Calculated properties

4H-silicon carbide, V(Si)-V(C) pair, 4H polytype, charge -3, spin 1/2, on the hexagonal site of C and the quasi-cubic site of Si, about Cs symmetry, nucleus: C with 4 Si at 1.88 to 1.90 Å, 1.9 Å from the atom with the most spin, mean of 2 alike / DD-PBE0 on HSE06 geometries / ¹³C isotropic hyperfine parameter a_iso: 13.1 MHz / dipolar ¹³C hyperfine coupling constant T (A∥ = a_iso + 2T): 3.23 MHz / Voronoi spin population of the atom: 0.036 electrons